Relaxed structures from a DFT study of these cases:
- a Si dangling bond (backed by two Si and one O) with added S near the interface of HfO2/SiO2 on Si(001)
- a Si dangling bond (backed by two Si and one O) near the interface of HfO2/SiO2 on Si(001)

They can include metastable forms and reference structures, such as a clean host or a free molecule. Learned potentials proposed many of the starting structures, and made any amorphous part.

A periodic cell (H3Hf33O130SSi122, charge -1), relaxed in r2SCAN:
289
Lattice="10.8885 0 0 0 10.8885 0 1.0762 -0.3654 37.9438" pbc="T T T"
O 2.848 2.678 0.134
O 8.31 8.064 0.188
Si 4.024 3.808 0.281
Si 9.453 9.221 0.252
Si 1.579 1.688 0.404
Si 1.99 6.998 0.353
Si 4.091 9.339 0.418
Si 7.499 1.752 0.548
Si 7.189 6.926 0.487
Si 9.168 3.53 0.599
Si 0.228 8.09 1.528
Si 2.806 -0.002 1.609
Si 5.66 2.725 1.641
Si 3.007 5.41 1.705
Si 5.618 8.141 1.74
Si 8.466 10.856 1.695
Si 0.085 2.708 1.847
Si 8.288 5.331 1.792
Si 4.258 1.323 2.968
Si 9.771 6.737 2.991
Si 1.509 9.467 2.993
Si 7.023 9.52 3.038
Si 1.546 4.101 3.063
Si 4.321 6.744 3.12
Si 9.762 1.233 3.184
Si 6.907 4.042 3.154
Si 5.617 -0.03 4.377
Si 8.321 2.634 4.437
Si 2.911 2.678 4.371
Si 0.196 5.426 4.437
Si 2.886 8.119 4.385
Si 8.386 8.106 4.362
Si 5.618 5.402 4.529
Si 0.23 10.77 4.487
Si 4.267 9.482 5.74
Si 1.585 1.305 5.778
Si 6.96 1.294 5.802
Si 4.228 4.014 5.807
Si 9.71 4.016 5.759
Si 1.551 6.767 5.798
Si 7.035 6.772 5.793
Si 9.712 9.429 5.8
Si 2.94 -0.05 7.142
Si 11.072 2.652 7.121
Si 8.367 5.37 7.143
Si 5.627 8.126 7.116
Si 8.338 10.803 7.138
Si 5.606 2.666 7.156
Si 2.885 5.381 7.164
Si 11.07 8.087 7.17
Si 4.271 1.312 8.538
Si 9.71 1.284 8.489
Si 1.516 4.011 8.514
Si 6.979 4.023 8.506
Si 4.28 6.748 8.491
Si 9.714 6.711 8.524
Si 1.573 9.459 8.483
Si 6.975 9.458 8.512
Si 8.331 2.638 9.849
Si 11.083 10.789 9.828
Si 5.651 -0.042 9.878
Si 2.88 2.667 9.888
Si 5.638 5.407 9.872
Si 11.062 5.36 9.899
Si 8.305 8.043 9.856
Si 2.922 8.099 9.86
Si 9.702 9.395 11.144
Si 1.533 1.244 11.214
Si 9.657 3.999 11.224
Si 4.245 4.081 11.22
Si 1.554 6.74 11.23
Si 4.319 9.452 11.206
Si 7.007 1.294 11.274
Si 6.986 6.713 11.315
Si 11.004 2.592 12.512
Si 8.411 10.726 12.548
Si 2.938 -0.121 12.552
Si 5.597 2.722 12.562
Si 2.93 5.459 12.639
Si 10.993 8.033 12.554
Si 8.328 5.308 12.689
Si 5.666 8.161 12.65
Si 1.494 3.973 13.772
Si 1.456 9.434 13.828
Si 9.67 1.233 13.937
Si 4.3 1.285 13.882
Si 9.741 6.655 14.044
Si 6.898 3.991 14.09
Si 4.242 6.927 14.055
Si 7.117 9.448 14.053
Si 6.076 0.378 15.104
Si 7.809 2.034 15.119
Si 2.661 2.454 15.071
Si 0.468 0.166 15.215
Si 11.101 5.166 15.296
Si 5.826 5.764 15.318
Si 2.532 8.031 15.355
O 1.582 1.315 15.518
Si 8.258 7.83 15.458
O 7.062 6.753 15.725
S 1.788 6.263 16.267
O 3.155 3.206 16.416
O 10.423 4.261 16.45
H 5.733 0.113 16.531
O 8.296 1.958 16.676
O 5.091 5.495 16.741
O 2.53 8.972 16.732
O 11.137 10.382 16.69
O 8.86 8.224 16.939
O 6.522 3.567 17.619
Si 1.254 9.499 17.634
Si 7.865 2.734 18.02
Si 2.694 3.345 17.974
O 9.962 6.072 17.984
Si 5.391 4.634 18.065
O 1.235 3.959 18.195
Si 10.503 4.507 18.222
Si 9.742 7.626 18.196
O 11.176 8.377 18.273
O 9.168 3.517 18.528
O 2.823 1.854 18.583
O 3.953 4.157 18.635
O 1.934 10.298 18.853
O 7.281 1.714 19.127
O 6.1 5.495 19.24
Si 2.135 0.829 19.595
O 8.939 7.887 19.623
O 0.664 1.435 19.933
O 10.68 4.789 19.944
O 6.706 10.159 20.01
O 9.177 0.422 20.309
Si 7.557 0.645 20.287
Si 6.43 5.23 20.794
O 2.998 0.641 20.943
Si 10.417 1.164 21.016
O 7.864 4.63 21.186
Si 9.202 8.085 21.207
Hf 6.024 8.878 21.32
O 5.3 4.226 21.424
O 6.378 6.732 21.446
Hf 9.855 4.593 21.594
O 3.265 5.835 21.645
O 10.368 9.055 21.559
O 7.194 1.202 21.748
O 10.049 2.53 21.884
O 4.161 8.313 21.889
O 9.38 6.664 22.043
O 1.558 7.786 22.126
O 7.868 8.623 22.074
O 2.878 3.212 22.176
Si 3.908 4.444 22.177
O 11.009 0.369 22.309
Si 3.018 7.262 22.349
O 5.392 10.355 22.597
Hf 3.19 1.104 22.839
O 11.318 4.893 23.085
Hf 0.693 9.325 23.099
Hf 7.612 6.643 23.265
O 2.586 10.025 23.313
Hf 6.595 0.89 23.596
O 4.947 2.045 23.621
O 1.594 1.882 23.72
O 3.848 4.688 23.834
O 6.467 5.055 23.798
Hf 10.429 1.638 23.904
O 8.412 2.049 24.04
O 8.863 4.944 23.987
O 3.343 7.278 24.031
O 5.893 7.654 23.998
Hf 1.857 3.9 24.134
Hf 4.451 9.234 24.109
O 11.46 7.908 24.63
O 10.634 -0.193 24.707
Hf 10.434 6.095 24.681
O 8.718 7.503 24.748
O 6.224 10.17 24.916
Hf 7.534 3.686 24.983
Hf 5.056 5.991 24.961
O 3.735 0.415 25.061
O 11.007 3.155 25.232
O 1.384 5.549 25.428
O 6.595 1.702 25.597
Hf 4.566 2.273 25.753
O 2.729 3.078 25.874
O 5.609 4.081 25.921
Hf 2.152 7.38 25.973
O 3.72 8.829 26.018
O 6.703 6.33 26.314
O 3.76 6.084 26.485
O 8.616 9.821 26.511
O 9.808 6.064 26.578
Hf 8.307 7.63 26.74
Hf 10.532 10.491 26.748
Hf 6.83 -0.201 26.77
O 1.468 0.838 26.833
O 1.278 9.178 26.849
O 8.002 3.805 26.901
Hf 3.03 10.529 26.886
O 9.938 1.519 27.023
Hf 0.94 2.776 27.111
O 4.696 0.925 27.368
O 6.51 8.852 27.56
Hf 6.509 4.952 27.862
O 1.932 6.95 28.045
O 9.967 7.989 28.016
O 7.285 1.164 28.216
O 10.4 3.967 28.187
O 2.244 3.834 28.295
Hf 8.882 2.551 28.363
O 4.908 3.678 28.412
Hf 3.364 5.524 28.455
O 8.026 6.203 28.526
Hf 9.957 5.909 28.716
O 5.214 6.417 28.831
O 10.624 10.385 28.848
O 2.771 9.76 28.851
Hf 0.824 8.561 28.952
Hf 5.603 1.913 29.196
O 0.927 1.912 29.34
O 7.291 3.507 29.399
Hf 5.766 8.35 29.373
O 5.411 10.507 29.657
O 3.732 1.539 29.897
O 11.067 6.978 30.1
Hf 2.363 3.009 30.172
O 9.282 1.925 30.264
O 2.912 5.151 30.355
O 7.371 8.205 30.366
Hf 3.606 10.39 30.504
Hf 10.898 0.532 30.559
O 9.529 4.693 30.739
O 4.402 8.495 30.881
O 0.914 9.397 30.868
O 5.849 2.532 31.236
Hf 7.927 3.275 31.377
O 1.939 0.882 31.594
O 1.058 3.725 31.63
Si 10.575 4.53 31.947
Si 7.703 8.427 31.929
O 3.502 3.414 32.053
O 7.071 4.955 32.071
Hf 11.157 7.898 32.113
O 2.387 7.245 32.244
O 9.166 7.873 32.197
O 9.878 0.115 32.253
O 7.454 9.98 32.282
Hf 2.508 5.215 32.426
Si 4.823 2.627 32.503
O 7.81 1.735 32.616
O 11.231 5.844 32.607
O 3.209 9.862 32.691
O 6.501 7.618 32.764
Si 8.406 0.27 32.894
O 4.248 1.147 32.882
O 4.72 5.97 32.925
Hf 4.048 7.978 32.943
Si 2.737 0.498 32.978
O 9.774 3.608 33.059
Si 6.368 5.962 33.084
O 5.425 3.334 33.847
O 11.182 8.724 33.925
O 1.911 0.785 34.301
O 2.435 5.202 34.392
O 8.258 0.072 34.517
O 7.169 5.843 34.503
Si 9.979 3.442 34.716
O 3.407 7.621 34.806
O 11.501 2.887 35.073
O 8.784 2.51 35.245
O 9.243 7.459 35.239
O 3.475 2.533 35.331
O 9.626 4.911 35.279
Si 10.743 8.127 35.348
Si 1.944 1.951 35.436
Si 5.102 2.792 35.366
Si 2.436 6.448 35.417
Si 7.806 1.24 35.535
O 6.192 1.567 35.499
Si 8.469 6.053 35.466
O 11.814 6.97 35.711
O 5.425 3.779 36.627
O 10.79 9.195 36.605
O 1.847 1.245 36.895
O 2.855 5.861 36.879
O 8.146 0.763 37.032
O 7.844 5.968 36.965
H 10.729 3.592 37.215
H 5.821 9.55 37.155
O 4.089 7.838 37.879

A periodic cell (H3Hf33O130SSi122, charge +1), relaxed in HSE06:
289
Lattice="10.8885 0 0 0 10.8885 0 1.0762 -0.3654 37.9438" pbc="T T T"
O 2.862 2.727 0.165
O 8.325 8.115 0.219
Si 9.469 9.267 0.247
Si 4.039 3.851 0.273
Si 1.602 1.728 0.411
Si 2.019 7.052 0.354
Si 4.117 9.389 0.394
Si 7.207 6.973 0.483
Si 7.52 1.796 0.556
Si 9.187 3.57 0.595
Si 0.257 8.149 1.508
Si 2.838 0.049 1.589
Si 5.684 2.781 1.629
Si 8.496 0.018 1.693
Si 3.039 5.464 1.696
Si 5.64 8.197 1.723
Si 0.108 2.763 1.84
Si 8.315 5.381 1.773
Si 4.283 1.376 2.938
Si 9.801 6.794 2.946
Si 1.571 4.163 3.04
Si 1.538 9.528 2.963
Si 7.046 9.573 3.016
Si 6.932 4.101 3.128
Si 4.351 6.803 3.101
Si 9.791 1.291 3.17
Si 5.638 0.029 4.34
Si 2.941 2.737 4.328
Si 2.917 8.189 4.345
Si 8.428 8.161 4.313
Si 8.351 2.704 4.401
Si 0.217 5.497 4.394
Si 5.653 5.464 4.499
Si 0.269 10.83 4.456
Si 1.622 1.37 5.733
Si 6.981 1.363 5.74
Si 9.739 4.095 5.715
Si 7.089 6.83 5.737
Si 1.563 6.854 5.736
Si 4.293 9.545 5.708
Si 9.743 9.493 5.749
Si 4.255 4.075 5.757
Si 5.695 8.19 7.041
Si 2.966 0.022 7.106
Si 8.365 -0.009 7.054
Si 0.222 2.73 7.051
Si 5.637 2.725 7.098
Si 8.402 5.44 7.11
Si 2.898 5.467 7.064
Si 0.213 8.17 7.128
Si 9.728 1.368 8.385
Si 1.558 4.099 8.422
Si 7.01 4.07 8.449
Si 4.328 6.802 8.355
Si 7.024 9.543 8.436
Si 4.316 1.374 8.487
Si 9.746 6.803 8.478
Si 1.59 9.546 8.454
Si 3.049 8.19 9.722
Si 5.702 0.014 9.82
Si 11.067 0.031 9.759
Si 8.361 2.673 9.786
Si 2.94 2.781 9.785
Si 5.613 5.432 9.76
Si 11.103 5.432 9.809
Si 8.352 8.167 9.801
Si 1.71 6.799 11.015
Si 1.549 1.417 11.067
Si 9.664 4.082 11.123
Si 6.891 6.842 11.108
Si 9.7 9.568 11.132
Si 7.046 1.323 11.243
Si 4.31 4.091 11.206
Si 4.359 9.543 11.162
Si 0.378 8.235 12.226
Si 2.944 0.072 12.368
Si 11.042 2.712 12.445
Si 8.141 5.385 12.399
Si 3 5.541 12.544
Si 5.648 2.682 12.577
Si 5.667 8.175 12.611
Si 8.353 -0.086 12.663
Si 9.934 6.606 13.18
Si 1.683 4.012 13.723
Si 1.643 9.569 13.695
Si 4.312 1.242 13.891
Si 9.772 1.312 13.885
Si 6.926 4.076 13.971
Si 4.253 6.92 14.043
Si 7.041 9.411 14.152
Si 10.746 5.048 14.603
Si 0.535 0.167 15.111
Si 2.698 2.44 15.079
Si 8.622 2.91 15.112
S 10.174 7.29 15.244
Si 3.229 8.754 15.217
Si 5.109 10.333 15.218
Si 5.844 5.741 15.298
O 9.727 4.114 15.447
O 1.589 1.341 15.529
O 7.142 6.662 15.688
Si 8.153 7.905 15.797
O 3.048 3.301 16.4
O 8.139 2.207 16.489
O 11.142 10.283 16.521
H 5.383 -0.089 16.606
O 5.141 5.423 16.722
O 2.4 8.667 16.661
O 8.529 8.168 17.358
Si 1.208 9.408 17.524
Si 2.558 3.431 17.946
O 6.452 3.539 17.893
Si 7.857 2.739 18.003
O 1.054 4.089 18.015
O 10.016 6.004 18.037
Si 5.314 4.66 18.139
O 11.087 8.357 18.224
O 9.219 3.544 18.395
Si 9.687 7.559 18.365
O 2.604 1.957 18.565
O 3.807 4.251 18.602
Si 10.486 4.56 18.644
O 1.921 10.317 18.646
O 7.512 1.522 18.977
O 5.954 5.575 19.303
Si 2.026 0.799 19.52
O 9.01 7.72 19.822
O 11.414 1.297 19.892
O 6.683 10.091 20.006
O 10.691 4.728 20.218
Si 7.535 0.57 20.282
O 9.122 0.271 20.505
O 2.914 0.614 20.841
Si 6.391 5.21 20.831
Si 10.389 1.055 21.095
O 7.833 4.554 21.09
Hf 6.001 8.812 21.339
O 5.269 4.198 21.447
Si 9.187 8.011 21.396
O 6.403 6.679 21.528
O 7.044 1.25 21.648
O 3.224 5.784 21.685
O 10.328 9.002 21.729
O 10.027 2.438 21.929
Hf 9.711 4.481 21.866
O 4.157 8.233 21.857
O 2.852 3.167 22.161
Si 3.873 4.397 22.204
O 9.336 6.591 22.206
O 1.556 7.755 22.159
O 7.829 8.579 22.166
O 11.091 0.322 22.354
Si 3.011 7.221 22.382
O 5.408 10.273 22.601
Hf 3.132 1.068 22.765
O 11.274 4.816 23.169
Hf 0.725 9.274 23.189
O 2.624 9.992 23.29
Hf 7.55 6.643 23.404
Hf 6.574 0.86 23.547
O 4.875 1.941 23.592
O 1.603 1.846 23.749
O 6.452 5.007 23.849
O 3.827 4.619 23.858
Hf 10.444 1.566 23.987
O 8.407 1.978 24.028
O 8.844 4.856 23.987
O 3.339 7.243 24.054
O 5.857 7.615 24.086
Hf 1.843 3.853 24.208
Hf 4.439 9.225 24.175
Hf 10.412 6.053 24.749
O 11.462 7.848 24.688
O 8.721 7.453 24.831
O 10.658 10.632 24.757
O 6.225 10.164 24.913
Hf 7.487 3.608 25.045
Hf 5.022 5.919 25.02
O 3.718 0.327 25.111
O 11.006 3.078 25.283
O 6.562 1.685 25.543
O 1.366 5.501 25.471
Hf 4.523 2.19 25.733
O 2.71 3.027 25.919
O 5.57 4.011 25.956
Hf 2.147 7.327 26.04
O 3.702 8.779 26.061
O 6.695 6.267 26.342
O 3.739 6.031 26.529
O 8.612 9.778 26.544
O 9.793 6.006 26.631
Hf 6.831 -0.24 26.777
Hf 8.296 7.588 26.823
Hf 10.527 10.44 26.817
O 1.46 0.783 26.884
O 7.978 3.757 26.934
O 1.276 9.13 26.9
Hf 3.017 10.477 26.952
O 9.928 1.467 27.058
Hf 0.935 2.719 27.189
O 4.687 0.914 27.379
O 6.508 8.827 27.579
Hf 6.506 4.923 27.92
O 1.936 6.907 28.091
O 9.968 7.939 28.053
O 7.26 1.144 28.2
O 10.382 3.917 28.223
O 2.237 3.792 28.344
Hf 8.87 2.502 28.402
O 4.902 3.691 28.495
Hf 3.375 5.474 28.518
O 8.021 6.176 28.565
Hf 9.955 5.859 28.769
O 5.213 6.405 28.86
O 2.766 9.719 28.906
O 10.617 10.336 28.888
Hf 0.827 8.514 28.999
Hf 5.591 1.888 29.217
O 0.917 1.872 29.377
O 7.294 3.468 29.427
Hf 5.766 8.34 29.41
O 5.403 10.486 29.663
O 3.728 1.511 29.92
O 11.066 6.934 30.132
Hf 2.352 2.971 30.222
O 9.262 1.874 30.289
O 2.892 5.108 30.398
O 7.378 8.214 30.39
Hf 3.614 10.373 30.547
Hf 10.889 0.488 30.604
O 9.538 4.649 30.773
O 4.416 8.486 30.917
O 0.89 9.36 30.902
O 5.852 2.49 31.258
Hf 7.923 3.24 31.416
O 1.939 0.847 31.621
O 1.06 3.686 31.681
Si 10.581 4.495 31.984
Si 7.712 8.407 31.956
O 3.506 3.385 32.08
O 7.068 4.922 32.099
Hf 11.157 7.858 32.149
O 9.169 7.844 32.217
O 9.876 0.098 32.295
O 2.398 7.212 32.272
O 7.462 9.952 32.333
Si 4.824 2.591 32.521
Hf 2.514 5.187 32.472
O 11.239 5.809 32.634
O 7.811 1.708 32.654
O 3.208 9.838 32.715
O 6.506 7.589 32.772
Si 8.406 0.247 32.937
O 4.244 1.114 32.893
Si 2.736 0.47 33.008
O 4.73 5.951 32.965
Hf 4.058 7.953 32.971
O 9.773 3.588 33.096
Si 6.378 5.94 33.106
O 5.429 3.299 33.858
O 11.193 8.708 33.941
O 1.916 0.776 34.327
O 2.432 5.208 34.434
O 7.189 5.838 34.518
O 8.258 0.06 34.56
Si 9.985 3.431 34.75
O 3.417 7.625 34.831
O 11.508 2.878 35.101
O 8.797 2.497 35.28
O 9.628 4.899 35.31
O 9.265 7.452 35.26
O 3.484 2.521 35.35
Si 5.108 2.781 35.38
Si 2.445 6.462 35.443
Si 10.757 8.132 35.367
O 6.199 1.565 35.536
Si 1.952 1.947 35.453
Si 8.484 6.054 35.479
Si 7.81 1.237 35.564
O 11.833 6.992 35.757
O 5.432 3.792 36.621
O 10.795 9.223 36.604
O 1.865 1.255 36.917
O 2.877 5.889 36.906
O 7.857 6.001 36.978
O 8.148 0.776 37.068
H 5.844 9.595 37.13
H 10.755 3.63 37.217
O 4.11 7.89 37.88

A periodic cell (H3Hf33O130SSi122, net moment 1 μB), relaxed in HSE06:
289
Lattice="10.8885 0 0 0 10.8885 0 1.0762 -0.3654 37.9438" pbc="T T T"
O 2.858 2.718 0.159
O 8.319 8.109 0.212
Si 4.035 3.842 0.287
Si 9.465 9.259 0.26
Si 1.597 1.722 0.42
Si 2.007 7.048 0.368
Si 4.105 9.386 0.421
Si 7.202 6.969 0.495
Si 7.51 1.792 0.573
Si 9.177 3.567 0.617
Si 0.244 8.141 1.537
Si 2.828 0.046 1.617
Si 8.486 0.01 1.708
Si 5.674 2.774 1.655
Si 3.029 5.457 1.709
Si 5.633 8.19 1.74
Si 8.305 5.38 1.795
Si 0.103 2.755 1.851
Si 4.271 1.373 2.973
Si 9.785 6.789 2.986
Si 1.528 9.524 2.993
Si 7.035 9.567 3.039
Si 1.562 4.154 3.06
Si 4.342 6.795 3.119
Si 9.784 1.285 3.186
Si 6.925 4.098 3.154
Si 5.63 0.021 4.372
Si 2.928 2.735 4.365
Si 8.349 2.699 4.426
Si 0.213 5.485 4.425
Si 2.913 8.182 4.373
Si 8.405 8.16 4.356
Si 5.643 5.461 4.526
Si 0.256 10.828 4.485
Si 4.285 9.537 5.747
Si 1.606 1.367 5.774
Si 6.98 1.358 5.767
Si 4.248 4.075 5.79
Si 9.735 4.085 5.756
Si 1.564 6.842 5.766
Si 7.058 6.831 5.79
Si 9.732 9.491 5.784
Si 2.952 0.013 7.141
Si 8.358 -0.01 7.096
Si 0.212 2.722 7.113
Si 5.636 2.723 7.122
Si 8.396 5.443 7.142
Si 2.902 5.466 7.114
Si 0.206 8.156 7.15
Si 5.66 8.186 7.118
Si 4.312 1.372 8.506
Si 9.713 1.355 8.453
Si 1.557 4.108 8.472
Si 7.003 4.076 8.473
Si 4.284 6.806 8.462
Si 9.745 6.801 8.518
Si 1.571 9.529 8.483
Si 7.024 9.542 8.486
Si 11.053 -0.019 9.81
Si 8.346 2.697 9.83
Si 2.953 2.781 9.815
Si 5.642 5.443 9.816
Si 2.95 8.176 9.835
Si 5.688 0.017 9.852
Si 11.096 5.435 9.866
Si 8.368 8.172 9.852
Si 1.564 1.38 11.059
Si 4.321 4.107 11.234
Si 9.68 4.076 11.174
Si 1.585 6.814 11.193
Si 6.967 6.816 11.175
Si 4.351 9.525 11.182
Si 9.709 9.53 11.241
Si 7.023 1.352 11.265
Si 2.952 0.067 12.383
Si 11.055 2.657 12.428
Si 8.293 5.443 12.517
Si 5.668 2.726 12.626
Si 2.991 5.53 12.57
Si 5.683 8.17 12.611
Si 11.108 8.162 12.554
Si 8.331 -0.047 12.667
Si 1.589 4.045 13.681
Si 1.659 9.588 13.739
Si 9.662 6.816 13.843
Si 4.274 1.301 13.889
Si 9.778 1.314 13.91
Si 6.996 4.119 14.003
Si 4.249 6.927 14.039
Si 7.011 9.473 14.123
Si 10.87 5.203 14.972
Si 0.548 0.171 15.147
Si 2.635 2.495 15.061
Si 8.712 2.961 15.158
Si 3.292 8.791 15.206
Si 5.108 10.404 15.198
Si 5.841 5.764 15.299
Si 8.236 7.831 15.445
O 1.545 1.391 15.558
O 9.851 4.078 15.614
O 7.051 6.763 15.748
S 1.599 6.016 15.904
O 3.096 3.229 16.425
O 8.17 2.2 16.494
H 5.396 -0.037 16.59
O 11.209 10.261 16.562
O 5.122 5.394 16.708
O 2.571 8.781 16.706
O 8.941 8.062 16.915
Si 1.304 9.39 17.536
O 6.464 3.538 17.885
Si 7.854 2.719 17.994
Si 2.595 3.35 17.959
O 10.079 5.899 17.959
O 1.059 3.889 18.11
Si 5.306 4.638 18.114
Si 9.829 7.488 18.162
O 11.256 8.242 18.183
O 9.211 3.485 18.474
O 2.707 1.88 18.601
O 3.819 4.208 18.62
Si 10.511 4.477 18.634
O 1.93 10.267 18.738
O 7.459 1.503 18.955
O 5.94 5.557 19.288
Si 2.065 0.767 19.555
O 9.055 7.733 19.598
O 0.571 1.302 19.917
O 6.665 10.084 19.97
Si 7.531 0.554 20.246
O 10.701 4.74 20.205
O 9.127 0.274 20.436
Si 6.369 5.191 20.806
O 2.926 0.586 20.901
Si 10.382 1.046 21.064
O 7.811 4.545 21.099
Si 9.209 7.986 21.197
Hf 5.993 8.807 21.293
O 5.266 4.168 21.443
O 6.358 6.666 21.499
O 7.072 1.213 21.638
O 10.361 8.951 21.596
O 3.244 5.774 21.677
Hf 9.709 4.475 21.822
O 10.021 2.425 21.909
O 4.148 8.246 21.89
O 7.855 8.555 22.007
O 9.319 6.581 22.059
O 2.841 3.164 22.191
Si 3.878 4.383 22.206
O 1.553 7.717 22.156
O 11.02 0.286 22.346
Si 3.013 7.203 22.376
O 5.42 10.266 22.579
Hf 3.129 1.05 22.806
Hf 0.689 9.247 23.127
O 11.271 4.82 23.15
Hf 7.575 6.643 23.312
O 2.584 9.967 23.297
Hf 6.574 0.862 23.528
O 4.892 1.956 23.58
O 1.568 1.834 23.73
O 6.465 5.025 23.829
O 3.834 4.618 23.859
O 8.848 4.879 23.943
Hf 10.424 1.557 23.959
O 8.395 1.998 24.008
O 3.346 7.225 24.049
O 5.88 7.621 24.041
Hf 4.442 9.202 24.122
Hf 1.834 3.845 24.181
Hf 10.418 6.046 24.729
O 11.453 7.842 24.661
O 10.629 10.624 24.74
O 8.717 7.449 24.777
O 6.21 10.17 24.898
Hf 7.493 3.624 25.018
Hf 5.039 5.935 24.993
O 3.702 0.356 25.064
O 10.994 3.083 25.265
O 6.569 1.691 25.535
O 1.368 5.5 25.458
Hf 4.534 2.207 25.715
O 2.707 3.02 25.896
O 5.581 4.025 25.936
Hf 2.151 7.331 26.009
O 3.704 8.791 26.023
O 6.69 6.284 26.335
O 3.749 6.042 26.51
O 8.601 9.777 26.521
O 9.777 6.009 26.605
Hf 6.819 -0.232 26.757
Hf 8.294 7.592 26.779
Hf 10.52 10.438 26.791
O 1.449 0.785 26.859
O 7.979 3.767 26.914
O 1.276 9.133 26.872
Hf 3.013 10.485 26.908
O 9.922 1.467 27.046
Hf 0.93 2.723 27.162
O 4.686 0.907 27.349
O 6.498 8.836 27.565
Hf 6.504 4.93 27.901
O 9.971 7.946 28.017
O 1.936 6.913 28.066
O 7.254 1.15 28.187
O 10.379 3.925 28.205
O 2.235 3.797 28.322
Hf 8.866 2.509 28.382
O 4.903 3.688 28.469
Hf 3.372 5.481 28.492
O 8.02 6.185 28.548
Hf 9.951 5.87 28.744
O 5.211 6.408 28.85
O 2.769 9.728 28.87
O 10.617 10.338 28.872
Hf 0.828 8.521 28.974
Hf 5.589 1.889 29.206
O 0.917 1.879 29.362
O 7.292 3.476 29.413
Hf 5.763 8.346 29.393
O 5.397 10.497 29.654
O 3.723 1.518 29.902
O 11.059 6.948 30.11
Hf 2.351 2.983 30.204
O 9.263 1.879 30.269
O 2.89 5.116 30.377
O 7.372 8.227 30.379
Hf 3.599 10.377 30.524
Hf 10.888 0.495 30.583
O 9.539 4.652 30.765
O 4.409 8.495 30.899
O 0.907 9.367 30.882
O 5.852 2.497 31.248
Hf 7.925 3.249 31.401
O 1.938 0.855 31.608
O 1.064 3.695 31.668
Si 7.713 8.417 31.943
Si 10.583 4.502 31.976
O 3.511 3.398 32.062
O 7.071 4.927 32.095
Hf 11.162 7.871 32.138
O 9.173 7.856 32.195
O 9.879 0.102 32.278
O 2.401 7.221 32.26
O 7.466 9.96 32.328
Si 4.826 2.602 32.515
Hf 2.518 5.196 32.459
O 7.82 1.716 32.637
O 11.244 5.821 32.615
O 3.208 9.848 32.701
O 6.512 7.597 32.762
Si 8.413 0.255 32.93
O 4.243 1.126 32.883
Si 2.736 0.48 32.996
O 4.735 5.962 32.952
Hf 4.059 7.963 32.961
O 9.784 3.597 33.093
Si 6.382 5.948 33.101
O 5.426 3.306 33.856
O 11.184 8.713 33.934
O 1.917 0.784 34.316
O 2.442 5.218 34.42
O 7.189 5.846 34.515
O 8.268 0.073 34.552
Si 9.99 3.438 34.75
O 3.42 7.631 34.819
O 11.512 2.883 35.101
O 3.486 2.522 35.344
O 8.799 2.505 35.27
O 9.629 4.907 35.306
O 9.262 7.457 35.254
Si 5.11 2.784 35.381
Si 2.449 6.468 35.439
Si 10.755 8.135 35.366
O 6.204 1.568 35.521
Si 1.955 1.946 35.456
Si 8.483 6.059 35.484
Si 7.816 1.244 35.565
O 11.832 6.991 35.734
O 5.433 3.784 36.629
O 10.799 9.213 36.611
O 1.869 1.249 36.915
O 2.874 5.9 36.903
O 7.856 6 36.98
O 8.149 0.789 37.068
H 10.731 3.62 37.229
H 5.828 9.593 37.155
O 4.096 7.891 37.896
